r2SCAN+rVV10//rev-vdW-DF2 predicts that cyclo[CCCH₂CH₂CCHCH₂CH]* + * → cyclo[CCCH₂CH₂CCCH₂CH]* + H* over Ru(0001) (remark: not checked against measurements) has a reaction energy (each species adsorbed separately) of -0.47 eV.